| crystal | space group | case | functional | density of states within about 0.2 eV of the Fermi level [states/eV per atom] |
|---|---|---|---|---|
| WMoSn | I4/mmm | -0.5% biaxial strain in the (001) plane | WC | 0.345 |